RbCr$_3$O$_8$ (C2/m) by r2SCAN+rVV10 => net spin moment 0.00 μB/atom
Ga$_4$GeSb$_2$S (I$\bar{4}$2m) by the study of doping limits (r2SCAN+rVV10, against HSE06's band edges) => n-type pinning energy below the CBM 0.47 eV, p-type Fermi level limit above E$_v$ 0.22 eV